Computed values

Compound & Symmetry & System & Functional & Remark & Result \\
\hline
tetragonal MnGaGe & I4/mmm & (001) surface, d_slab = 11.5 Å & PBEsol+DMFT & - & max. long-lived d moment (PM state) 2.169 Bohr magnetons; largest instantaneous d-shell magnetic moment 2.745 Bohr magnetons \\
trigonal CoAg & P-3m1 & Fe_{Co} center (3-fold site), 25% Fe doping & PBEsol+DMFT & - & max. long-lived d moment (PM state) 2.354 Bohr magnetons; largest instantaneous d-shell magnetic moment 2.652 Bohr magnetons \\
tetragonal SrRuPF & P4/nmm & (100) surface, d_slab = 8.0 Å & PBEsol+DMFT & - & max. long-lived d moment (PM state) 0.137 Bohr magnetons; largest instantaneous d-shell magnetic moment 1.430 Bohr magnetons; quasiparticle mass enhancement 1/Z 1.136 \\
orthorhombic V5MnRu6 & Cmmm & (010) surface, d_slab = 6.3 Å & PBEsol+DMFT & not the ground state & max. long-lived d moment (PM state) 3.182 Bohr magnetons; largest instantaneous d-shell magnetic moment 3.437 Bohr magnetons \\
hexagonal Mg2Mo3O8 & P6_3mc & Fe_{Mg} center (4-fold site), sublattice concentration 1/4 & PBEsol+DMFT & - & max. long-lived d moment (PM state) 3.747 Bohr magnetons; largest instantaneous d-shell magnetic moment 3.791 Bohr magnetons \\
tetragonal Mg2MnAu9 & P4/mmm & neutral Mg_{Au} center (site 1 of 4), calculated in a cell of 24 atoms & PBEsol+DMFT & doubtful: differences from other cells or methods may come from unequal k-meshes, smearings or other settings & max. long-lived d moment (PM state) 3.714 Bohr magnetons; largest instantaneous d-shell magnetic moment 3.785 Bohr magnetons \\
tetragonal BaYCo2O5 & P4/mmm & neutral V_{Ba} center, calculated in a cell of 36 atoms & PBEsol+DMFT & - & max. long-lived d moment (PM state) 3.302 Bohr magnetons; largest instantaneous d-shell magnetic moment 3.368 Bohr magnetons \\
cubic BaFeO3 & Pm-3m & - & PBEsol+DMFT & - & max. long-lived d moment (PM state) 3.808 Bohr magnetons; largest instantaneous d-shell magnetic moment 3.965 Bohr magnetons \\
monoclinic VAl2Cl8 & C2/c & - & PBEsol+DMFT & - & max. long-lived d moment (PM state) 2.961 Bohr magnetons; largest instantaneous d-shell magnetic moment 3.037 Bohr magnetons \\
Fe3CoSi4 & R3 & neutral Si-on-Co antisite, 32-atom cell & PBEsol+DMFT & - & max. long-lived d moment (PM state) 0.425 Bohr magnetons; largest instantaneous d-shell magnetic moment 1.623 Bohr magnetons \\
monoclinic CaFeO2Cl & C2/m & neutral Ca_{Fe} center, calculated in a cell of 30 atoms & PBEsol+DMFT & not the ground state & max. long-lived d moment (PM state) 4.676 Bohr magnetons; largest instantaneous d-shell magnetic moment 4.706 Bohr magnetons \\
trigonal Ru2Rh3Co5 & P3m1 & - & PBEsol+DMFT & - & max. long-lived d moment (PM state) 0.973 Bohr magnetons; largest instantaneous d-shell magnetic moment 1.713 Bohr magnetons \\
orthorhombic V2WMoTe8 & Pmm2 & As_{Te} center (next to 2 Mo and 1 V), sublattice concentration 1/16 & PBEsol+DMFT & - & max. long-lived d moment (PM state) 0.728 Bohr magnetons; largest instantaneous d-shell magnetic moment 2.036 Bohr magnetons \\
osbornite (titanium mononitride) & - & Sc_{Ti} center, 12.5% Sc doping & PBEsol+DMFT & - & max. long-lived d moment (PM state) 0.091 Bohr magnetons; largest instantaneous d-shell magnetic moment 1.424 Bohr magnetons \\
tetragonal PtNi12Sb3 & P4/mmm & - & PBEsol+DMFT & - & max. long-lived d moment (PM state) 0.272 Bohr magnetons; largest instantaneous d-shell magnetic moment 1.057 Bohr magnetons \\
Co2P & P-62m & Au substituting for Co (4-fold site), 1 in 18 & PBEsol+DMFT & - & max. long-lived d moment (PM state) 0.485 Bohr magnetons; largest instantaneous d-shell magnetic moment 1.457 Bohr magnetons \\
tetragonal CrMn5Fe2 & I4/mmm & - & PBEsol+DMFT & - & max. long-lived d moment (PM state) 2.559 Bohr magnetons; largest instantaneous d-shell magnetic moment 3.067 Bohr magnetons \\
orthorhombic Fe2Pt3 & Fdd2 & - & PBEsol+DMFT & - & max. long-lived d moment (PM state) 2.804 Bohr magnetons; largest instantaneous d-shell magnetic moment 2.972 Bohr magnetons \\
tetragonal BaTi4O6 & P4/mmm & Hf_{Ti} center (4-fold site), sublattice concentration 1/12 & PBEsol+DMFT & - & max. long-lived d moment (PM state) 0.266 Bohr magnetons; largest instantaneous d-shell magnetic moment 1.472 Bohr magnetons \\
RuCo6 & R-3 & (10-11) surface, 8.3 Å film & PBEsol+DMFT & - & max. long-lived d moment (PM state) 1.516 Bohr magnetons; largest instantaneous d-shell magnetic moment 1.859 Bohr magnetons; quasiparticle mass enhancement 1/Z 2.970 \\
beta′-molybdic oxide & P2_1/c & Ni_{Mo} center (site 1 of 2), sublattice concentration 1/8 & PBEsol+DMFT & - & max. long-lived d moment (PM state) 0.081 Bohr magnetons; largest instantaneous d-shell magnetic moment 1.219 Bohr magnetons \\
cubic Hf4Co7Ge6 & Im-3m & Sc_{Hf} center, sublattice concentration 1/8 & PBEsol+DMFT & - & max. long-lived d moment (PM state) 0.135 Bohr magnetons; largest instantaneous d-shell magnetic moment 1.421 Bohr magnetons \\
orthorhombic MnAu5Cu6 & Immm & (001) surface, d_slab = 5.9 Å & PBEsol+DMFT & - & max. long-lived d moment (PM state) 3.719 Bohr magnetons; largest instantaneous d-shell magnetic moment 3.813 Bohr magnetons \\
monoclinic Na2MnZrSe4 & P2/m & - & PBEsol+DMFT & not the ground state & max. long-lived d moment (PM state) 4.781 Bohr magnetons; largest instantaneous d-shell magnetic moment 4.804 Bohr magnetons \\